{"compound": "Pd3Bi2Te2", "space_group": "C2/m", "system": "neutral bismuth vacancy (V_Bi)", "method": "r²SCAN", "change in net magnetic moment per vacancy [μB]": 0.00}